First-principles data

We ran RPBE on tin [#71] (remark: doubtful: it includes the strain energy of another functional's geometry) and found that its energy relative to the β-tin structure is 46.91 meV/atom.